Simulation summary

Within GGA-PBEsol, B substituting for C in trigonal ZrHf2CN2 [P3m1] (1 in 4) is found to have a substitution energy of 1.0 eV.
Within PBE+D3, P substituting for S in demicheleite-(Cl) (bismuth sulfide chloride) [Pnma] (1 in 8) (remark: doubtful: it includes the strain energy of another functional's geometry) is found to have a substitution energy of 2.2 eV.
Within DFT-LDA, Se substituting for S in demicheleite-(I) (bismuth sulfide iodide) [Pnma] (1 in 8) (remark: doubtful: it includes the strain energy of another functional's geometry) is found to have a substitution energy of 0.2 eV.
Within DFT-LDA, Sb substituting for Sn (site 2 of 2) in Sn3GeO8 [Cmmm] (1 in 6) (remark: doubtful: it includes the strain energy of another functional's geometry) is found to have a substitution energy of 2.0 eV.
Cu substituting for Ni in monoclinic NiPdGeSi [P2_1] (1 in 8) was studied in GGA-PBEsol, where its substitution energy equals 1.0 eV.
In substituting for Si in orthorhombic ordered Ge0.5Si0.5O2 [Cmmm] (1 in 4) was studied in PET-OMAD-S (machine-learned potential), where its substitution energy equals 6.3 eV.
Within MACE-MPA-0+D3(BJ) (machine-learned potential), Br substituting for S in MoSTe [P-3m1] (1 in 8) is found to have a substitution energy of 0.5 eV.
Al substituting for Co in CoPdO2 delafossite (1 in 7) was studied in DFT-LDA (remark: doubtful: it includes the strain energy of another functional's geometry), where its substitution energy equals -4.8 eV.
Al substituting for Si (site 5 of 9) in monoclinic ordered Ge0.4375Si0.5625 [Pm] (1 in 18) was studied in GGA-PBEsol, where its substitution energy equals 0.7 eV.
Within DFT-LDA, C substituting for P in trigonal In3NPAs [P3m1] (1 in 4) is found to have a substitution energy of 2.6 eV.
As substituting for Se in trigonal ordered NbS1.5Se0.5 [P3m1] (1 in 4) was studied in DFT-LDA (remark: doubtful: it includes the strain energy of another functional's geometry), where its substitution energy equals 1.5 eV.
Within GGA-PBEsol, Ge substituting for Ga (site 1 of 2) in monoclinic Ga2InAs3 [P2_1] (1 in 8) (remark: doubtful) is found to have a substitution energy of 1.0 eV.